Calculated properties

## Sr2ScAlS5 (No. 36), p-type transport
HSE06 + spin-orbit coupling results
Seebeck coefficient at 900 K and a carrier concentration of 1e+18 cm⁻³: 749 μV K⁻¹
Seebeck coefficient at 900 K and a carrier concentration of 1e+19 cm⁻³: 551 μV K⁻¹
Seebeck coefficient at 900 K and a carrier concentration of 1e+20 cm⁻³: 356 μV K⁻¹
Seebeck coefficient at 900 K and a carrier concentration of 1e+21 cm⁻³: 178 μV K⁻¹

## Ca3ZnON2 (No. 123), p-type transport
HSE06 + spin-orbit coupling results
Seebeck coefficient at 900 K and a carrier concentration of 1e+18 cm⁻³: 695 μV K⁻¹
Seebeck coefficient at 900 K and a carrier concentration of 1e+19 cm⁻³: 498 μV K⁻¹
Seebeck coefficient at 900 K and a carrier concentration of 1e+20 cm⁻³: 301 μV K⁻¹
Seebeck coefficient at 900 K and a carrier concentration of 1e+21 cm⁻³: 115 μV K⁻¹

## Sr3P6O6N8 (P-3), holes
HSE06 + spin-orbit coupling results
Seebeck coefficient at 900 K and a carrier concentration of 1e+18 cm⁻³: 701 μV K⁻¹
Seebeck coefficient at 900 K and a carrier concentration of 1e+19 cm⁻³: 503 μV K⁻¹
Seebeck coefficient at 900 K and a carrier concentration of 1e+20 cm⁻³: 304 μV K⁻¹
Seebeck coefficient at 900 K and a carrier concentration of 1e+21 cm⁻³: 109 μV K⁻¹

## CaAg2MgF6 (P21/c), electrons
HSE06 + spin-orbit coupling results
Seebeck coefficient at 900 K and a carrier concentration of 1e+18 cm⁻³: -553 μV K⁻¹
Seebeck coefficient at 900 K and a carrier concentration of 1e+19 cm⁻³: -356 μV K⁻¹
Seebeck coefficient at 900 K and a carrier concentration of 1e+20 cm⁻³: -170 μV K⁻¹

## AuGaSe2 (No. 84), p-type transport
HSE06 + spin-orbit coupling results
Seebeck coefficient at 900 K and a carrier concentration of 1e+18 cm⁻³: 667 μV K⁻¹
Seebeck coefficient at 900 K and a carrier concentration of 1e+19 cm⁻³: 469 μV K⁻¹
Seebeck coefficient at 900 K and a carrier concentration of 1e+20 cm⁻³: 275 μV K⁻¹
Seebeck coefficient at 900 K and a carrier concentration of 1e+21 cm⁻³: 109 μV K⁻¹

## thorium(IV) selenide (No. 62), p-type transport
r2SCAN + spin-orbit coupling results
remark: The undoped crystal's own electrons and holes change the coefficient by 10 μV/K or more up to 10¹⁸ per cm³ at 900 K, and the second set's often at heavier doping and lower temperature too. Those values hang on the gap, and on giving electrons and holes the same relaxation time. r2SCAN usually makes a gap too narrow. HSE06 gives these bands a gap of 1.03 eV
Seebeck coefficient at 900 K and a carrier concentration of 1e+18 cm⁻³: 411 μV K⁻¹
Seebeck coefficient at 900 K and a carrier concentration of 1e+19 cm⁻³: 455 μV K⁻¹
Seebeck coefficient at 900 K and a carrier concentration of 1e+20 cm⁻³: 274 μV K⁻¹
Seebeck coefficient at 900 K and a carrier concentration of 1e+21 cm⁻³: 116 μV K⁻¹

## Cu2SiTe2Se (No. 36), p-type transport
HSE06 + spin-orbit coupling results
Seebeck coefficient at 900 K and a carrier concentration of 1e+18 cm⁻³: 373 μV K⁻¹
Seebeck coefficient at 900 K and a carrier concentration of 1e+19 cm⁻³: 494 μV K⁻¹
Seebeck coefficient at 900 K and a carrier concentration of 1e+20 cm⁻³: 304 μV K⁻¹
Seebeck coefficient at 900 K and a carrier concentration of 1e+21 cm⁻³: 121 μV K⁻¹

## MgSi2B12 (No. 62), electron carriers
HSE06 + spin-orbit coupling results
Seebeck coefficient at 900 K and a carrier concentration of 1e+18 cm⁻³: -660 μV K⁻¹
Seebeck coefficient at 900 K and a carrier concentration of 1e+19 cm⁻³: -462 μV K⁻¹
Seebeck coefficient at 900 K and a carrier concentration of 1e+20 cm⁻³: -268 μV K⁻¹
Seebeck coefficient at 900 K and a carrier concentration of 1e+21 cm⁻³: -108 μV K⁻¹

## BaZn(CO3)F2 (No. 176), p-type transport
r2SCAN + spin-orbit coupling results
remark: The holes are so heavy that they may hop rather than move in bands, which the calculation assumes
Seebeck coefficient at 900 K and a carrier concentration of 1e+18 cm⁻³: 864 μV K⁻¹
Seebeck coefficient at 900 K and a carrier concentration of 1e+19 cm⁻³: 666 μV K⁻¹
Seebeck coefficient at 900 K and a carrier concentration of 1e+20 cm⁻³: 467 μV K⁻¹
Seebeck coefficient at 900 K and a carrier concentration of 1e+21 cm⁻³: 265 μV K⁻¹

## Bi6SeO12 (No. 148), electron carriers
r2SCAN + spin-orbit coupling results
Seebeck coefficient at 900 K and a carrier concentration of 1e+18 cm⁻³: -696 μV K⁻¹
Seebeck coefficient at 900 K and a carrier concentration of 1e+19 cm⁻³: -497 μV K⁻¹
Seebeck coefficient at 900 K and a carrier concentration of 1e+20 cm⁻³: -299 μV K⁻¹
Seebeck coefficient at 900 K and a carrier concentration of 1e+21 cm⁻³: -103 μV K⁻¹

## silver orthosilicate (No. 86), electron carriers
HSE06 + spin-orbit coupling results
Seebeck coefficient at 900 K and a carrier concentration of 1e+18 cm⁻³: -607 μV K⁻¹
Seebeck coefficient at 900 K and a carrier concentration of 1e+19 cm⁻³: -409 μV K⁻¹
Seebeck coefficient at 900 K and a carrier concentration of 1e+20 cm⁻³: -218 μV K⁻¹
Seebeck coefficient at 900 K and a carrier concentration of 1e+21 cm⁻³: -70 μV K⁻¹

## Ba4SrAu2O8 (No. 139), electron carriers
r2SCAN + spin-orbit coupling results
Seebeck coefficient at 900 K and a carrier concentration of 1e+18 cm⁻³: -640 μV K⁻¹
Seebeck coefficient at 900 K and a carrier concentration of 1e+19 cm⁻³: -442 μV K⁻¹
Seebeck coefficient at 900 K and a carrier concentration of 1e+20 cm⁻³: -251 μV K⁻¹
Seebeck coefficient at 900 K and a carrier concentration of 1e+21 cm⁻³: -95 μV K⁻¹

## lithium decahydrodecaborate (No. 181), p-type transport
r2SCAN + spin-orbit coupling results
remark: The holes are so heavy that they may hop rather than move in bands, which the calculation assumes
Seebeck coefficient at 900 K and a carrier concentration of 1e+18 cm⁻³: 901 μV K⁻¹
Seebeck coefficient at 900 K and a carrier concentration of 1e+19 cm⁻³: 703 μV K⁻¹
Seebeck coefficient at 900 K and a carrier concentration of 1e+20 cm⁻³: 504 μV K⁻¹
Seebeck coefficient at 900 K and a carrier concentration of 1e+21 cm⁻³: 304 μV K⁻¹

## lanthanum pentaphosphide (No. 11), electron carriers
r2SCAN + spin-orbit coupling results
remark: The undoped crystal's own electrons and holes change the coefficient by 10 μV/K or more up to 10¹⁸ per cm³ at 300 K, up to 10¹⁹ at 600 K and up to 10²⁰ at 900 K, and the second set's often at heavier doping and lower temperature too. Those values hang on the gap, and on giving electrons and holes the same relaxation time. r2SCAN usually makes a gap too narrow. HSE06 gives these bands a gap of 0.61 eV
Seebeck coefficient at 900 K and a carrier concentration of 1e+18 cm⁻³: -48 μV K⁻¹
Seebeck coefficient at 900 K and a carrier concentration of 1e+19 cm⁻³: -95 μV K⁻¹
Seebeck coefficient at 900 K and a carrier concentration of 1e+20 cm⁻³: -230 μV K⁻¹
Seebeck coefficient at 900 K and a carrier concentration of 1e+21 cm⁻³: -90 μV K⁻¹

## BaBi6O4(PO4)4 (P-1), holes
r2SCAN + spin-orbit coupling results
Seebeck coefficient at 900 K and a carrier concentration of 1e+18 cm⁻³: 814 μV K⁻¹
Seebeck coefficient at 900 K and a carrier concentration of 1e+19 cm⁻³: 616 μV K⁻¹
Seebeck coefficient at 900 K and a carrier concentration of 1e+20 cm⁻³: 418 μV K⁻¹
Seebeck coefficient at 900 K and a carrier concentration of 1e+21 cm⁻³: 221 μV K⁻¹

## Sb2TeS2 (No. 166), p-type transport
HSE06 + spin-orbit coupling results
Seebeck coefficient at 900 K and a carrier concentration of 1e+18 cm⁻³: 511 μV K⁻¹
Seebeck coefficient at 900 K and a carrier concentration of 1e+19 cm⁻³: 570 μV K⁻¹
Seebeck coefficient at 900 K and a carrier concentration of 1e+20 cm⁻³: 377 μV K⁻¹
Seebeck coefficient at 900 K and a carrier concentration of 1e+21 cm⁻³: 191 μV K⁻¹

## BaZrN2 (No. 129), electron carriers
r2SCAN + spin-orbit coupling results
Seebeck coefficient at 900 K and a carrier concentration of 1e+18 cm⁻³: -557 μV K⁻¹
Seebeck coefficient at 900 K and a carrier concentration of 1e+19 cm⁻³: -359 μV K⁻¹
Seebeck coefficient at 900 K and a carrier concentration of 1e+20 cm⁻³: -165 μV K⁻¹

## ordered Hf0.5Ti0.5O2 (No. 18), electron carriers
r2SCAN + spin-orbit coupling results
remark: The electrons are so heavy that they may hop rather than move in bands, which the calculation assumes
Seebeck coefficient at 900 K and a carrier concentration of 1e+18 cm⁻³: -866 μV K⁻¹
Seebeck coefficient at 900 K and a carrier concentration of 1e+19 cm⁻³: -668 μV K⁻¹
Seebeck coefficient at 900 K and a carrier concentration of 1e+20 cm⁻³: -470 μV K⁻¹
Seebeck coefficient at 900 K and a carrier concentration of 1e+21 cm⁻³: -273 μV K⁻¹

## LaYZn2As2O2 (No. 99), electron carriers
HSE06 + spin-orbit coupling results
Seebeck coefficient at 900 K and a carrier concentration of 1e+18 cm⁻³: -616 μV K⁻¹
Seebeck coefficient at 900 K and a carrier concentration of 1e+19 cm⁻³: -421 μV K⁻¹
Seebeck coefficient at 900 K and a carrier concentration of 1e+20 cm⁻³: -246 μV K⁻¹
Seebeck coefficient at 900 K and a carrier concentration of 1e+21 cm⁻³: -106 μV K⁻¹

## Y2CdGe2 (No. 127), p-type transport
HSE06 + spin-orbit coupling results
Seebeck coefficient at 900 K and a carrier concentration of 1e+18 cm⁻³: 4 μV K⁻¹
Seebeck coefficient at 900 K and a carrier concentration of 1e+19 cm⁻³: 4 μV K⁻¹
Seebeck coefficient at 900 K and a carrier concentration of 1e+20 cm⁻³: 4 μV K⁻¹
Seebeck coefficient at 900 K and a carrier concentration of 1e+21 cm⁻³: 7 μV K⁻¹

## SbAsSe3 (No. 11), p-type transport
HSE06 + spin-orbit coupling results
Seebeck coefficient at 900 K and a carrier concentration of 1e+18 cm⁻³: -60 μV K⁻¹
Seebeck coefficient at 900 K and a carrier concentration of 1e+19 cm⁻³: 231 μV K⁻¹
Seebeck coefficient at 900 K and a carrier concentration of 1e+20 cm⁻³: 309 μV K⁻¹
Seebeck coefficient at 900 K and a carrier concentration of 1e+21 cm⁻³: 126 μV K⁻¹

## chalcopyrite silver selenogallate (No. 122), p-type transport
HSE06 + spin-orbit coupling results
Seebeck coefficient at 900 K and a carrier concentration of 1e+18 cm⁻³: 671 μV K⁻¹
Seebeck coefficient at 900 K and a carrier concentration of 1e+19 cm⁻³: 474 μV K⁻¹
Seebeck coefficient at 900 K and a carrier concentration of 1e+20 cm⁻³: 287 μV K⁻¹
Seebeck coefficient at 900 K and a carrier concentration of 1e+21 cm⁻³: 137 μV K⁻¹

## Rb2P2S6 (Immm), electrons
HSE06 + spin-orbit coupling results
Seebeck coefficient at 900 K and a carrier concentration of 1e+18 cm⁻³: -696 μV K⁻¹
Seebeck coefficient at 900 K and a carrier concentration of 1e+19 cm⁻³: -498 μV K⁻¹
Seebeck coefficient at 900 K and a carrier concentration of 1e+20 cm⁻³: -300 μV K⁻¹
Seebeck coefficient at 900 K and a carrier concentration of 1e+21 cm⁻³: -110 μV K⁻¹

## Hg3ZnS4 (P-43m), electrons
HSE06 + spin-orbit coupling results
Seebeck coefficient at 900 K and a carrier concentration of 1e+18 cm⁻³: -356 μV K⁻¹
Seebeck coefficient at 900 K and a carrier concentration of 1e+19 cm⁻³: -176 μV K⁻¹
Seebeck coefficient at 900 K and a carrier concentration of 1e+20 cm⁻³: -63 μV K⁻¹

## ScAgSn (No. 189), electron carriers
HSE06 + spin-orbit coupling results
Seebeck coefficient at 900 K and a carrier concentration of 1e+18 cm⁻³: -4 μV K⁻¹
Seebeck coefficient at 900 K and a carrier concentration of 1e+19 cm⁻³: -4 μV K⁻¹
Seebeck coefficient at 900 K and a carrier concentration of 1e+20 cm⁻³: -7 μV K⁻¹
Seebeck coefficient at 900 K and a carrier concentration of 1e+21 cm⁻³: -18 μV K⁻¹

## neodymium dihydroxychloride (No. 11), electron carriers
HSE results
Seebeck coefficient at 900 K and a carrier concentration of 1e+18 cm⁻³: -642 μV K⁻¹
Seebeck coefficient at 900 K and a carrier concentration of 1e+19 cm⁻³: -444 μV K⁻¹
Seebeck coefficient at 900 K and a carrier concentration of 1e+20 cm⁻³: -254 μV K⁻¹
Seebeck coefficient at 900 K and a carrier concentration of 1e+21 cm⁻³: -106 μV K⁻¹

## tetragonal Ruddlesden-Popper Sr3Hf2O7 (No. 139), electron carriers
HSE06 + spin-orbit coupling results
Seebeck coefficient at 900 K and a carrier concentration of 1e+18 cm⁻³: -588 μV K⁻¹
Seebeck coefficient at 900 K and a carrier concentration of 1e+19 cm⁻³: -390 μV K⁻¹
Seebeck coefficient at 900 K and a carrier concentration of 1e+20 cm⁻³: -198 μV K⁻¹
Seebeck coefficient at 900 K and a carrier concentration of 1e+21 cm⁻³: -91 μV K⁻¹

## Ti3GaC2 (P63/mmc), electrons
HSE06 + spin-orbit coupling results
Seebeck coefficient at 900 K and a carrier concentration of 1e+18 cm⁻³: 19 μV K⁻¹
Seebeck coefficient at 900 K and a carrier concentration of 1e+19 cm⁻³: 19 μV K⁻¹
Seebeck coefficient at 900 K and a carrier concentration of 1e+20 cm⁻³: 19 μV K⁻¹
Seebeck coefficient at 900 K and a carrier concentration of 1e+21 cm⁻³: 19 μV K⁻¹

## tungsten dinitride (No. 227), p-type transport
r2SCAN + spin-orbit coupling results
remark: The undoped crystal's own electrons and holes change the coefficient by 10 μV/K or more up to 10¹⁸ per cm³ at 900 K, and the second set's often at heavier doping and lower temperature too. Those values hang on the gap, and on giving electrons and holes the same relaxation time. r2SCAN usually makes a gap too narrow. HSE06 gives these bands a gap of 1.36 eV
Seebeck coefficient at 900 K and a carrier concentration of 1e+18 cm⁻³: 372 μV K⁻¹
Seebeck coefficient at 900 K and a carrier concentration of 1e+19 cm⁻³: 522 μV K⁻¹
Seebeck coefficient at 900 K and a carrier concentration of 1e+20 cm⁻³: 330 μV K⁻¹
Seebeck coefficient at 900 K and a carrier concentration of 1e+21 cm⁻³: 136 μV K⁻¹

## alpha-quartz GeO2 (P3121), electrons
HSE06 + spin-orbit coupling results
Seebeck coefficient at 900 K and a carrier concentration of 1e+18 cm⁻³: -524 μV K⁻¹
Seebeck coefficient at 900 K and a carrier concentration of 1e+19 cm⁻³: -328 μV K⁻¹
Seebeck coefficient at 900 K and a carrier concentration of 1e+20 cm⁻³: -148 μV K⁻¹

## BaSr3Ca2Mo2O12 (No. 160), p-type transport
r2SCAN + spin-orbit coupling results
Seebeck coefficient at 900 K and a carrier concentration of 1e+18 cm⁻³: 842 μV K⁻¹
Seebeck coefficient at 900 K and a carrier concentration of 1e+19 cm⁻³: 643 μV K⁻¹
Seebeck coefficient at 900 K and a carrier concentration of 1e+20 cm⁻³: 445 μV K⁻¹
Seebeck coefficient at 900 K and a carrier concentration of 1e+21 cm⁻³: 247 μV K⁻¹

## CaBiCuS3 (P21/m), electrons
HSE06 + spin-orbit coupling results
Seebeck coefficient at 900 K and a carrier concentration of 1e+18 cm⁻³: -605 μV K⁻¹
Seebeck coefficient at 900 K and a carrier concentration of 1e+19 cm⁻³: -430 μV K⁻¹
Seebeck coefficient at 900 K and a carrier concentration of 1e+20 cm⁻³: -236 μV K⁻¹
Seebeck coefficient at 900 K and a carrier concentration of 1e+21 cm⁻³: -76 μV K⁻¹